Calculated properties

## single Cr adatom on free-standing monolayer h-BN containing a B monovacancy with its 3 edge atoms substituted by O, at the first-order saddle point of the penetration path
r2SCAN+rVV10 results
distance from the sheet's mid-plane: 1.37 Å
Bader charge of Cr: 0.84 e
Hirshfeld moment of Cr: 4.53 μB
net spin moment: 4 μB
shortest Cr-O distance: 1.92 Å
deformation energy of the sheet: 4.03 eV

## one Co atom on free-standing graphene with a single C vacancy, at 4% biaxial tension, where it lands
r2SCAN+rVV10 results
remark: this method missed its lab check
distance from the sheet's mid-plane: 0.79 Å